DFT results

Task: estimate the PW91 result for Tl3AsSeS2 in Cm (remark: doubtful: it includes the strain energy of another functional's geometry).
Answer: energy of mixing from Tl3AsSe3 and Tl3AsS3 in the R3m structure 0.627 meV/atom